WMoSe₂Te₂ (P3m1) was studied in r²SCAN+D3(BJ), where its unit-cell edge length a equals 3.415 Å, its c-axis lattice parameter equals 13.60 Å, its theoretical density equals 8.379 g/cm³ and its mean distance to the closest neighbouring atom equals 2.598 Å.
Sr₂HfZrO₆ (strontium hafnium zirconium oxide) (Fm3̄m) (under an applied pressure of 15 GPa) was studied in PBEsol, where its unit-cell edge length a equals 8.035 Å, its theoretical density equals 6.927 g/cm³, its mean distance to the closest neighbouring atom equals 2.175 Å, its shortest Sr–neighbor distance in the first coordination shell equals 2.841 Å, its maximum distance from Sr to its first-shell neighbors equals 2.841 Å and its dilatation ΔV/V equals -7.252 %.